Calculated properties

| crystal | case | method | remark | thermochemical onset at 0 K [eV] |
|---|---|---|---|---|
| dissociative attachment process e + C2H5Cl → H⁻ + CH3CHCl in the gas phase | parent molecule: chloroethane | PBE0-D3(BJ)//ωB97X-D3(BJ) | not checked against measurements | 3.34 |
| gas-phase dissociative electron attachment e⁻ + Si(nPr)Cl2 → Si(nPr)Cl + Cl⁻ | - | CCSD(T)//ωB97X-D3(BJ) | not checked against measurements | -0.18 |
| gas-phase ion-pair formation e⁻ + IrCp(C4H6) → IrCp⁻ + 1,3-C4H6⁺ + e⁻ | ligand: butadiene | r2SCAN-D4//ωB97X-D3(BJ) | not checked against measurements | 12.12 |
| gas-phase dissociative electron attachment e⁻ + Mo(NtBu)2Br → Mo(NtBu)2⁻ + Br | - | B2GP-PLYP-D3(BJ)//ωB97X-D3(BJ) | not checked against measurements; spin-contaminated | 3.16 |
| the gas-phase dissociative electron attachment e⁻ + SbCl2I → SbClI⁻ + Cl | - | CCSD(T)//ωB97X-D3(BJ) | not checked against measurements; a ground state's spin is unsure | 1.27 |
| the gas-phase dissociative electron attachment e⁻ + RhCp(NMe3) → Rh(NMe3) + Cp⁻ | - | r2SCAN-D4//ωB97X-D3(BJ) | not checked against measurements | 1.86 |
| gas-phase dissociative ionization e⁻ + ZnCl(OiPr) → Zn(OiPr)⁺ + Cl + 2 e⁻ | - | B2GP-PLYP-D3(BJ)//ωB97X-D3(BJ) | not checked against measurements | 12.47 |
| Bi⁻ + H channel of DEA to gaseous BiH | - | r2SCAN-D4//ωB97X-D3(BJ) | not checked against measurements | 1.11 |
| formation of the GeH2Br⁺/Br⁻ ion pair in electron collisions with free GeH2Br2 molecules | - | r2SCAN-D4//ωB97X-D3(BJ) | not checked against measurements | 8.06 |
| the gas-phase ion-pair formation e⁻ + iPrOH → iPr⁺ + OH⁻ + e⁻ | parent molecule: isopropanol | r2SCAN-D4//ωB97X-D3(BJ) | not checked against measurements | 9.52 |
| F-loss channel forming OsO2F⁻ in DEA to gaseous OsO2F2 | - | PBE0-D3(BJ)//ωB97X-D3(BJ) | not checked against measurements | 0.86 |
| gas-phase DEA pathway from TiCl3(OSiH3) to the fragment anion SiH3O⁻ and its neutral counterpart TiCl3 | - | ωB97M-V//ωB97X-D3(BJ) | not checked against measurements; unsure, as CCSD(T) disagrees | 1.33 |
| gas-phase ion-pair formation e⁻ + Zr(NCO)(OMe)3 → Zr(NCO)(OMe)2⁺ + OCH3⁻ + e⁻ | - | PBE0-D3(BJ)//ωB97X-D3(BJ) | not checked against measurements | 9.69 |
| gas-phase EI fragmentation MoH2F4 + e⁻ → [MoHF4]⁺ (rearrangement ion) + H + 2e⁻ | - | B2GP-PLYP-D3(BJ)//ωB97X-D3(BJ) | not checked against measurements; lacks the spin-orbit correction | 10.86 |
| formation of the HfBr⁺/Cl⁻ ion pair in electron collisions with free HfClBr molecules | - | PBE0-D3(BJ)//ωB97X-D3(BJ) | not checked against measurements | 8.61 |
| gas-phase ion-pair formation e⁻ + GeCl2(SMe2) → GeCl2⁻ + Me2S⁺ + e⁻ | - | ωB97M-V//ωB97X-D3(BJ) | not checked against measurements | 7.93 |